Simulation summary

At the r2SCAN+rVV10 shifted to the HSE06 gap level, C11H8Cl4N3ORe (No. 2) shows a refractive index extrapolated to infinite wavelength of 2.08, a high-frequency dielectric constant ε∞ of 4.31, a 589 nm refractive index of 2.55, a birefringence in the long-wavelength limit of 0.519, a birefringence Δn at 589 nm of 1.019 and a threshold energy for direct absorption of 1 per micrometer of 2.03 eV.
According to r2SCAN+U shifted to the HSE06 gap, Cd2Ga3CrO8 (R-3m) has a refractive index extrapolated to infinite wavelength of 1.97, a high-frequency dielectric constant ε∞ of 3.89, a 589 nm refractive index of 2.02, a birefringence in the long-wavelength limit of 0.036, a birefringence Δn at 589 nm of 0.041 and an Abbe value of 30.
According to r2SCAN shifted to the HSE06 gap, K2ZrRe2N6 (No. 12) has a refractive index extrapolated to infinite wavelength of 2.52, a high-frequency dielectric constant ε∞ of 6.33, a 589 nm refractive index of 2.84, a birefringence in the long-wavelength limit of 0.411, a birefringence Δn at 589 nm of 0.449 and a threshold energy for direct absorption of 1 per micrometer of 2.28 eV.
At the r2SCAN+U shifted to the HSE06 gap level, ZnCrSi4O10 (P4/ncc) shows a refractive index extrapolated to infinite wavelength of 1.65, a high-frequency dielectric constant ε∞ of 2.71, a 589 nm refractive index of 1.66, a birefringence in the long-wavelength limit of 0.003, a birefringence Δn at 589 nm of 0.002 and an Abbe value of 58.
At the r2SCAN shifted to the HSE06 gap level, Ag2GeS3 (No. 44) shows a refractive index extrapolated to infinite wavelength of 2.73, a high-frequency dielectric constant ε∞ of 7.46, a 589 nm refractive index of 2.77, a birefringence in the long-wavelength limit of 0.083, a birefringence Δn at 589 nm of 0.774 and a threshold energy for direct absorption of 1 per micrometer of 0.89 eV.
At the r2SCAN shifted to the HSE06 gap level, PbCu2(SeO3)3 (No. 2) shows a refractive index extrapolated to infinite wavelength of 1.97, a high-frequency dielectric constant ε∞ of 3.89, a 589 nm refractive index of 2.03, a birefringence in the long-wavelength limit of 0.104, a birefringence Δn at 589 nm of 0.116 and an Abbe value of 23.
According to r2SCAN+rVV10 shifted to the HSE06 gap, SmB6O8[B(OH)3](OH)5 (No. 2) has a refractive index extrapolated to infinite wavelength of 1.57, a high-frequency dielectric constant ε∞ of 2.47, a 589 nm refractive index of 1.58, a birefringence in the long-wavelength limit of 0.054, a birefringence Δn at 589 nm of 0.055 and an Abbe value of 87.
At the r2SCAN shifted to the HSE06 gap level, CmAlH6 (No. 166) shows a refractive index extrapolated to infinite wavelength of 2.46, a high-frequency dielectric constant ε∞ of 6.06, a 589 nm refractive index of 2.63, a birefringence in the long-wavelength limit of 0.013, a birefringence Δn at 589 nm of 0.036 and an Abbe value of 11.
According to r2SCAN+rVV10 shifted to the HSE06 gap, CsEuBr3 (Pnma) has a refractive index extrapolated to infinite wavelength of 1.70, a high-frequency dielectric constant ε∞ of 2.90, a 589 nm refractive index of 1.74, a birefringence in the long-wavelength limit of 0.007, a birefringence Δn at 589 nm of 0.009 and an Abbe value of 25.
At the r2SCAN+rVV10 shifted to the HSE06 gap level, C18H13BrSe (No. 2) shows a refractive index extrapolated to infinite wavelength of 1.95, a high-frequency dielectric constant ε∞ of 3.79, a 589 nm refractive index of 2.04, a birefringence in the long-wavelength limit of 0.382, a birefringence Δn at 589 nm of 0.465 and an Abbe value of 11.
At the r2SCAN+rVV10 shifted to the HSE06 gap level, RbAg3Te2 (C2/m) shows a refractive index extrapolated to infinite wavelength of 2.86, a high-frequency dielectric constant ε∞ of 8.19, a 589 nm refractive index of 3.19, a birefringence in the long-wavelength limit of 0.161, a birefringence Δn at 589 nm of 0.532 and a threshold energy for direct absorption of 1 per micrometer of 1.24 eV.
According to r2SCAN shifted to the HSE06 gap, Hf2ON2 (P1) has a refractive index extrapolated to infinite wavelength of 2.48, a high-frequency dielectric constant ε∞ of 6.14, a 589 nm refractive index of 2.57, a birefringence in the long-wavelength limit of 0.043, a birefringence Δn at 589 nm of 0.053 and an Abbe value of 20.
According to r2SCAN+rVV10 shifted to the HSE06 gap, C26H24N2O4 (P-1) has a refractive index extrapolated to infinite wavelength of 1.78, a high-frequency dielectric constant ε∞ of 3.16, a 589 nm refractive index of 1.82, a birefringence in the long-wavelength limit of 0.425, a birefringence Δn at 589 nm of 0.472 and an Abbe value of 24.
According to r2SCAN shifted to the HSE06 gap, RbLu(SeO4)2 (No. 12) has a refractive index extrapolated to infinite wavelength of 1.62, a high-frequency dielectric constant ε∞ of 2.61, a 589 nm refractive index of 1.63, a birefringence in the long-wavelength limit of 0.027, a birefringence Δn at 589 nm of 0.028 and an Abbe value of 56.
According to r2SCAN+rVV10 shifted to the HSE06 gap, Ca2GeSe4 (No. 62) has a refractive index extrapolated to infinite wavelength of 2.27, a high-frequency dielectric constant ε∞ of 5.17, a 589 nm refractive index of 2.41, a birefringence in the long-wavelength limit of 0.093, a birefringence Δn at 589 nm of 0.121 and an Abbe value of 11.
At the r2SCAN shifted to the HSE06 gap level, LiZn4As3 (No. 166) shows a refractive index extrapolated to infinite wavelength of 3.53, a high-frequency dielectric constant ε∞ of 12.5, a 589 nm refractive index of 4.52, a birefringence in the long-wavelength limit of 0.087, a birefringence Δn at 589 nm of 0.224 and a threshold energy for direct absorption of 1 per micrometer of 1.75 eV.
According to r2SCAN+rVV10 shifted to the HSE06 gap, C3H5KN4O3S (P21/c) has a refractive index extrapolated to infinite wavelength of 1.61, a high-frequency dielectric constant ε∞ of 2.59, a 589 nm refractive index of 1.62, a birefringence in the long-wavelength limit of 0.116, a birefringence Δn at 589 nm of 0.122 and an Abbe value of 60.
According to r2SCAN+rVV10 shifted to the HSE06 gap, SnGeS3 (No. 14) has a refractive index extrapolated to infinite wavelength of 2.70, a high-frequency dielectric constant ε∞ of 7.28, a 589 nm refractive index of 2.96, a birefringence in the long-wavelength limit of 0.090, a birefringence Δn at 589 nm of 0.184 and a threshold energy for direct absorption of 1 per micrometer of 2.45 eV.
At the r2SCAN+rVV10 shifted to the HSE06 gap level, LiAgHgI4 (I-4) shows a refractive index extrapolated to infinite wavelength of 2.16, a high-frequency dielectric constant ε∞ of 4.65, a 589 nm refractive index of 2.31, a birefringence in the long-wavelength limit of 0.009, a birefringence Δn at 589 nm of 0.017 and a threshold energy for direct absorption of 1 per micrometer of 2.66 eV.
At the r2SCAN shifted to the HSE06 gap level, Ra2PtPuO6 (Fm-3m) shows a refractive index extrapolated to infinite wavelength of 2.33, a high-frequency dielectric constant ε∞ of 5.41, a 589 nm refractive index of 2.44, an Abbe value of 11, a threshold energy for direct absorption of 1 per micrometer of 2.78 eV and a calculated excess of the optical onset over the energy gap of 0.07 eV.
According to r2SCAN shifted to the HSE06 gap, Ta4Rh5Sb5 (No. 82) has a refractive index extrapolated to infinite wavelength of 3.94, a high-frequency dielectric constant ε∞ of 15.5, a 589 nm refractive index of 5.04, a birefringence in the long-wavelength limit of 0.002, a birefringence Δn at 589 nm of 0.064 and a threshold energy for direct absorption of 1 per micrometer of 2.14 eV.
At the r2SCAN shifted to the HSE06 gap level, KGdCu2F8 (No. 97) shows a refractive index extrapolated to infinite wavelength of 1.49, a high-frequency dielectric constant ε∞ of 2.23, a 589 nm refractive index of 1.50, a birefringence in the long-wavelength limit of 0.020, a birefringence Δn at 589 nm of 0.022 and an Abbe value of 80.
According to r2SCAN shifted to the HSE06 gap + SOC, Li2Sc2Pd2PbSn (No. 115) has a refractive index extrapolated to infinite wavelength of 4.49, a high-frequency dielectric constant ε∞ of 20.1, a 589 nm refractive index of 4.57, a birefringence in the long-wavelength limit of 0.009, a birefringence Δn at 589 nm of 0.032 and a threshold energy for direct absorption of 1 per micrometer of 0.97 eV.
According to r2SCAN shifted to the HSE06 gap, Na3Ca2NbS6 (No. 12) has a refractive index extrapolated to infinite wavelength of 2.50, a high-frequency dielectric constant ε∞ of 6.25, a 589 nm refractive index of 3.14, a birefringence in the long-wavelength limit of 0.111, a birefringence Δn at 589 nm of 0.230 and a threshold energy for direct absorption of 1 per micrometer of 2.19 eV.